r2SCAN ΔSCF on r2SCAN+rVV10 geometries run on SiO2(10-10) (α-quartz) hydroxylated with 7.6 vicinal silanols per nm², surface O atom (bonded to H, and to O of the adsorbate; accepting an H bond from O, donating an H bond to O; 0.5 Å above the adsorbate-free surface's top heavy atom) beside reacted atomic O (turned into HO2 (with OH from the slab, on Si)), coverage 0.76 per nm² (remark: its lab check passed, but had no case like this; other products may be lower) finished: O 1s initial-state shift vs. the substrate line = 1.59 eV
r2SCAN-D4/SMD//B3LYP-D4 run on Si-Si bond cleavage in SiH2(SiH3)-SiH3 (a cluster model of silicon) by HF in aqueous solution, 6 further explicit waters, etchant at 1 mol/L, an alternative to the lowest path found, direct path with no adduct (remark: this method missed its lab check) finished: free energy of activation ΔG_act (25 °C, max. rise from reactants or any prior minimum) = 109.7 kJ mol⁻¹